{"formula": "rhombohedral BFO", "case": "temperature: 300", "xc": "Boltzmann equation in r²SCAN+U", "mean width of the phonons, as a share of their frequency, at 300 K by the Boltzmann equation in r2SCAN+U [%]": 4.80, "share of the lattice thermal conductivity that is tunnelling between modes at 300 K by the Boltzmann equation in r2SCAN+U [%]": 14.14}
{"formula": "Bi4Te3Se3", "sg": "R3m", "case": "temperature: 600, bands: hse06", "xc": "Boltzmann transport with scattering in proportion to the density of states (r²SCAN's bands fitted to HSE06's, with spin-orbit coupling)", "Seebeck coefficient without doping at 600 K, with scattering in proportion to the density of states [μV/K]": -53}
{"formula": "zinc-blende cadmium(II) sulfide", "xc": "r²SCAN with independent particles and G0W0's gap, at 589 nm", "birefringence at 589 nm, if that lies below the direct gap": 0.000, "refractive index at 589 nm, if that lies below the direct gap": 2.42}
{"formula": "Cs3AlO3", "sg": "No. 14", "xc": "r²SCAN+rVV10", "volume [Å³ per atom]": 22.8}